DFT results

compound & symmetry & method & formation energy relative to the convex hull [meV/atom] \\
\hline
Cu₂Cr₂O₇ & C2/c & r²SCAN+U & 62 \\